First-principles data

AlInAsSb in P-4m2, neutral vacancy on the As sublattice (V_As), 32-atom supercell, referenced to the pure elements
functional: DFT (r2SCAN)
formation enthalpy: 3.23 eV

W2Pt4Ni3, (100) film, about 8 Å thick (on the ordered crystal's own axes)
functional: DFT (PBEsol)
lattice constant a: 3.770 Å
b-axis lattice constant: 7.965 Å
mean nearest-neighbour distance: 2.512 Å
thickness excluding van der Waals radii: 6.601 Å

TiN3Cl3 in P-1, I substituting for Cl (site 2 of 3), 1 in 12
functional: DFT (LDA)
remark: doubtful: it includes the strain energy of another functional's geometry
energy of substitution: 0.97 eV

Zn2Co2Cr in I4/mmm, neutral Co-on-Cr antisite (Co_Cr), 25-atom supercell, referenced to the pure elements
functional: TM
remark: doubtful: it includes the strain energy of another functional's geometry
formation enthalpy: 0.16 eV

Hf2WSi2 in P4/mbm
functional: hybrid DFT (HSE06)
calculated band gap E_g: 0.00 eV

Au12AgZn3 in P4/mmm
functional: r²SCAN+SOC
average DOS within approximately ±0.4 eV of the Fermi level: 0.291 states/eV per atom

Cr5Ba5O14 in P-3m1, substitutional Ta on the Cr site (Ta_Cr) (site 3 of 3), 1 in every 5 substituted
functional: DFT (r2SCAN)
remark: not the ground state
total spin magnetic moment of the cell: 11 Bohr magnetons
largest on-site spin moment: 2.536 Bohr magnetons

Al2AuPdCa2Ge2 in Pm
functional: DFT (PBEsol)
volume per atom: 20.9 Å³ per atom